{"formula": "stannite Cu2CdSnS4", "sg": "I-42m", "measured": "density = 4.75 g/cm³ (tetragonal, experimental)", "xc": "r2SCAN", "energy above hull [meV/atom]": 6, "cohesive energy [eV/atom]": 3.52, "density [g/cm³]": 4.76, "formation energy with spin-orbit coupling [eV/atom]": -0.525}
{"formula": "zinc-blende GaP", "case": "interstitial Ag (Ag_i) diffusion, q = +1", "xc": "r2SCAN", "migration barrier (in all three dimensions) [eV]": 0.33}
{"formula": "Ga2SnTe", "sg": "No. 122", "case": "(110) surface plane, top layer half a layer of Ga2SnTe, then Ga2SnTe and Ga2SnTe", "xc": "r2SCAN+rVV10", "tensile surface stress averaged over directions [N/m]": 1.6}
{"formula": "titanite-type CaSi2O5", "sg": "No. 15", "case": "(110) surface plane, top layer O, then CaSi, from the bulk band edges", "xc": "r2SCAN", "ionization energy [eV]": 7.88}
{"formula": "Bi2O(SO4)2", "sg": "No. 2", "xc": "r2SCAN", "nearest neighbours (S–O) [Å]": 1.45, "nearest neighbours (Bi–O) [Å]": 2.09}
{"formula": "BiRhSe", "sg": "No. 198", "case": "P atom occupying a Se lattice site, in the growth that favours it most", "xc": "r2SCAN with HSE06 band edges", "formation energy with Fermi level in mid gap [eV]": 1.10}
{"formula": "Sr2YAlTe5", "sg": "Cmc21", "case": "F on Te's site, site 4a at 0 0.5 0.42, in the growth that favours it most", "xc": "r2SCAN+rVV10 with HSE06 band edges", "remark": "further charges may be stable", "formation energy with Fermi level in mid gap [eV]": 0.93}
{"formula": "Ag3SbSe2S2", "sg": "No. 5", "case": "H interstitial, in the growth that favours it most", "xc": "r2SCAN+rVV10 with HSE06 band edges", "formation energy with Fermi level at valence band top (charge +1) [eV]": 0.50, "formation energy with Fermi level at valence band top (charge 0) [eV]": 1.39, "formation energy with Fermi level at valence band top (charge -1) [eV]": 2.30}
{"formula": "cubic diamond (C)", "case": "defect pair of a substitutional S impurity and a substitutional Al impurity", "xc": "r2SCAN", "lowest energy found relative to the nearest pair (charge +1, 2.52 Å apart) [eV]": 0.33, "lowest energy found relative to the nearest pair (charge +1, 2.95 Å apart) [eV]": 0.82, "lowest energy found relative to the nearest pair (charge +1, 3.56 Å apart) [eV]": 1.12}
{"formula": "Mg2In2SeS4", "sg": "No. 164", "xc": "r2SCAN+rVV10", "layer strain when freed [%]": -0.2, "layer spacing in the crystal [Å]": 15.75, "shortest contact between layers [Å]": 3.77}
{"formula": "PbAs2O6", "sg": "No. 162", "case": "O vacancy", "xc": "HSE06", "remark": "further charges may be stable", "transition level above valence band (+2/0) [eV]": 2.23, "transition level below conduction band (+2/0) [eV]": 1.63, "transition level above valence band (0/-2) [eV]": 2.50, "transition level below conduction band (0/-2) [eV]": 1.36}
{"formula": "Au4SnBi5", "sg": "No. 12", "xc": "r2SCAN+rVV10", "states at Fermi level with spin-orbit coupling [per eV per atom]": 0.32}